Simulation summary

At the DFT-LDA level, ZnCdSn2O6 [R32] (remark: doubtful: it includes the strain energy of another functional's geometry) shows a CdSnO3–ZnSnO3 mixing energy (R-3c endmembers as reference) of 20.38 meV/atom.